Computed values

* Pb<sub>3</sub>CdSnTe<sub>5</sub> (Cm): DFT-PBEsol (remark: doubtful: it relaxed to a cell whose proportions differ from the given one's by over 8%) E<sub>form</sub> -0.33 eV/atom
* Nb<sub>4</sub>Ni (Fmmm): MACE-MPA-0 (machine-learned potential) Voigt–Reuss–Hill shear modulus 41.29 GPa, aggregate Young's modulus Y (VRH) 115.3 GPa, ν<sub>H</sub> 0.396, polycrystalline longitudinal sound velocity 5.298 km/s, polycrystalline transverse sound velocity 2.196 km/s, Debye temperature from elastic wave velocities 289.4 K
* CdSbO<sub>2</sub>Cl(110) surface (P2<sub>1</sub>/m), thickness t = 6.6 Å: SG4 CBM depth below vacuum 3.70 eV
* Mn3Si4 (I4/mmm), (101) surface, 8.5 Å film: MACE-MPA-0 (machine-learned potential) specific surface energy 1.95 J m⁻²